Calculated properties

Task: estimate the DFT-r2SCAN result for a Zn atom (bonded to 3 O; to 4 O without the defect; 2.53 Å from the defect) at an O vacancy (charge +2; the missing O was bonded to 1 In and 3 Zn; nearest metals In at 2.2 Å, Zn at 2.3 Å, Zn at 2.4 Å, Zn at 2.5 Å and Ga at 3.6 Å) in amorphous InGaZnO4 with a low mass density of 5.24 g cm⁻³ (remark: not checked against measurements; a learned potential made the glass; includes a lasting rearrangement of the glass; without the cell's charged background, about 0.2 eV higher per unit of positive charge; with the core hole its sign may differ).
Answer: initial-state ΔBE(Zn 1s) vs. the Zn mean in the defect-free film 0.44 eV and initial-state ΔBE(Zn 1s) vs. the same atom without the defect 0.82 eV